DFT results

| compound | system | functional | remark | result |
|---|---|---|---|---|
| Al-substituted polar orthorhombic Hf₀.₅Zr₀.₅O₂ with Al on 6.25% of cation sites, having compensating vacancies on 1.56% and uncompensated vacancies on 1.56% of its O sites | no applied stress, one quasirandom Hf₁₅Zr₁₅Al₂O₆₂ supercell, single-domain homogeneous reversal, Pbcm-mediated, O crossing from one side of the cation planes to the other | DFT (LDA) | not checked against measurements | switching barrier 137.7 meV per formula unit; energy of the reversed state relative to the start, with the dopants left in place 31.5 meV per formula unit; spontaneous polarization (half the charge switched along c) 69.9 μC/cm² |
| isolated system of one neutral beryllium atom and one neutral krypton atom | lowest electronic state found, classical scattering, repulsive part of the potential, vs. center-of-mass energy | scalar-relativistic CCSD(T) | not checked against measurements | momentum-transfer cross section (at 100 eV) 2.37 Å²; momentum-transfer cross section (at 300 eV) 1.17 Å²; momentum-transfer cross section (at 1000 eV) 0.495 Å²; momentum-transfer cross section (at 3000 eV) 0.187 Å² |